Computed values

## RuCl3(ads) → RuCl2(ads) + Cl(ads) on the Ru(0001) surface
RPBE//rev-vdW-DF2 results
remark: no saddle, as the path falls straight to the products; the top lies below the separated reactants or products
energy barrier of the proposed pathway from the adsorbed reactant: -0.06 eV

## MoO2Cl2* → MoO2Cl* + Cl* on Mo(110) precovered with 10.7 O/nm², in-plane cell area 1.12 nm²
RPBE//rev-vdW-DF2 results
remark: the layer rearranges into a higher form than its reference, and a lower one may exist; an adsorbed state may be short-lived; it may split as it lands; the layer has a lower arrangement that the search missed; the barrier may be far too high, as the path may not begin at the reactant's lowest pose; no saddle was found on the path
energy barrier of the proposed pathway from the adsorbed reactant: 1.13 eV